Relaxed structures from a DFT study of Cp adsorbed on Pt(111)

They can include metastable forms and reference structures, such as a clean host or a free molecule. Learned potentials proposed many of the starting structures, and made any amorphous part.

A slab (C5H5Pt76), relaxed in rev-vdW-DF2 with the first 38 atoms held:
86
Lattice="12.1874 0 0 -6.0937 10.5546 0 0 0 22.5" pbc="T T F"
Pt 0 0 6
Pt 4.811 0.555 6
Pt 9.622 1.111 6
Pt 2.245 1.667 6
Pt 7.056 2.222 6
Pt -0.321 2.777 6
Pt 4.49 3.333 6
Pt 9.301 3.889 6
Pt 1.924 4.444 6
Pt 6.735 5 6
Pt -0.641 5.555 6
Pt 4.169 6.111 6
Pt -3.207 6.666 6
Pt 1.604 7.222 6
Pt 6.414 7.777 6
Pt -0.962 8.333 6
Pt 3.849 8.888 6
Pt -3.528 9.444 6
Pt 1.283 9.999 6
Pt 3.207 0.37 8.283
Pt 8.018 0.926 8.283
Pt 0.641 1.481 8.283
Pt 5.452 2.037 8.283
Pt 10.263 2.592 8.283
Pt 2.886 3.148 8.283
Pt 7.697 3.703 8.283
Pt 0.321 4.259 8.283
Pt 5.132 4.814 8.283
Pt -2.245 5.37 8.283
Pt 2.566 5.925 8.283
Pt 7.377 6.481 8.283
Pt 0 7.036 8.283
Pt 4.811 7.592 8.283
Pt -2.566 8.147 8.283
Pt 2.245 8.703 8.283
Pt -5.132 9.258 8.283
Pt -0.321 9.814 8.283
Pt 4.49 10.369 8.283
Pt 6.416 0.736 10.52
Pt 8.674 2.403 10.53
Pt 6.1 3.509 10.531
Pt -1.269 4.068 10.525
Pt 3.532 4.624 10.537
Pt 8.348 5.188 10.531
Pt 0.968 5.732 10.532
Pt 5.785 6.293 10.525
Pt -1.598 6.849 10.537
Pt 3.216 7.405 10.535
Pt 0.642 8.519 10.53
Pt 2.896 10.181 10.537
Pt 1.612 0.183 10.581
Pt 11.244 1.278 10.561
Pt 3.824 1.844 10.588
Pt 1.305 2.932 10.591
Pt -4.151 7.99 10.59
Pt 5.469 9.084 10.559
Pt -1.951 9.623 10.591
Pt 4.919 0.567 12.796
Pt 9.618 1.122 12.835
Pt 7.089 2.23 12.831
Pt -0.355 2.826 12.809
Pt 4.54 3.369 12.822
Pt 9.311 3.887 12.831
Pt 1.939 4.49 12.835
Pt 6.766 4.993 12.829
Pt -0.62 5.564 12.839
Pt 4.177 6.111 12.831
Pt -3.179 6.626 12.835
Pt 1.624 7.229 12.831
Pt 6.394 7.721 12.805
Pt -0.905 8.306 12.827
Pt 3.847 8.88 12.832
Pt 1.32 9.994 12.834
Pt 6.063 10.548 12.909
Pt 2.278 1.719 12.998
Pt -3.479 9.402 13.001
C 0.634 0.074 14.903
C 2.801 1.069 15.026
C 1.395 1.353 14.988
C -4.429 9.555 14.989
C -3.123 10.15 15.026
H 3.559 1.738 15.434
H 0.943 2.272 15.362
H -4.663 8.558 15.363
H -2.235 9.671 15.438
H 5.825 10.525 15.518

A slab (C5H5Pt76), relaxed in rev-vdW-DF2 with the first 38 atoms held:
86
Lattice="12.1874 0 0 -6.0937 10.5546 0 0 0 22.5" pbc="T T F"
Pt 0 0 6
Pt 4.811 0.555 6
Pt 9.622 1.111 6
Pt 2.245 1.667 6
Pt 7.056 2.222 6
Pt -0.321 2.777 6
Pt 4.49 3.333 6
Pt 9.301 3.889 6
Pt 1.924 4.444 6
Pt 6.735 5 6
Pt -0.641 5.555 6
Pt 4.169 6.111 6
Pt -3.207 6.666 6
Pt 1.604 7.222 6
Pt 6.414 7.777 6
Pt -0.962 8.333 6
Pt 3.849 8.888 6
Pt -3.528 9.444 6
Pt 1.283 9.999 6
Pt 3.207 0.37 8.283
Pt 8.018 0.926 8.283
Pt 0.641 1.481 8.283
Pt 5.452 2.037 8.283
Pt 10.263 2.592 8.283
Pt 2.886 3.148 8.283
Pt 7.697 3.703 8.283
Pt 0.321 4.259 8.283
Pt 5.132 4.814 8.283
Pt -2.245 5.37 8.283
Pt 2.566 5.925 8.283
Pt 7.377 6.481 8.283
Pt 0 7.036 8.283
Pt 4.811 7.592 8.283
Pt -2.566 8.147 8.283
Pt 2.245 8.703 8.283
Pt -5.132 9.258 8.283
Pt -0.321 9.814 8.283
Pt 4.49 10.369 8.283
Pt 1.627 0.194 10.525
Pt 11.236 1.299 10.535
Pt 3.886 1.856 10.539
Pt 8.657 2.405 10.528
Pt 1.302 2.969 10.526
Pt 6.101 3.509 10.54
Pt -1.287 4.072 10.53
Pt 8.318 5.191 10.537
Pt 0.972 5.745 10.538
Pt -1.605 6.851 10.533
Pt -4.171 7.97 10.521
Pt -1.907 9.636 10.533
Pt 6.465 0.694 10.606
Pt 3.55 4.658 10.581
Pt 5.737 6.302 10.591
Pt 3.216 7.425 10.583
Pt 0.655 8.516 10.555
Pt 5.442 9.084 10.57
Pt 2.899 10.166 10.602
Pt 0.112 0.076 12.826
Pt 4.846 0.563 12.849
Pt 9.644 1.21 12.806
Pt 2.298 1.695 12.829
Pt 7.07 2.231 12.844
Pt -0.295 2.806 12.83
Pt 4.517 3.348 12.845
Pt 9.295 3.913 12.831
Pt 1.928 4.42 12.82
Pt 6.726 5.015 12.841
Pt -0.681 5.539 12.824
Pt -3.204 6.671 12.828
Pt 1.517 7.165 12.831
Pt 6.503 7.788 12.808
Pt -0.992 8.34 12.82
Pt -3.485 9.472 12.833
Pt 4.096 6.174 13.03
Pt 4.013 9.032 12.954
Pt 1.309 9.922 13.041
C 1.97 7.488 14.829
C 3.407 7.027 14.906
C 1.934 8.995 14.911
C 4.203 8.265 15.011
C 3.345 9.41 15.016
H 1.232 6.934 15.42
H 5.237 8.277 15.359
H 3.647 10.399 15.363
H 3.639 6.191 15.578
H 1.193 9.455 15.579
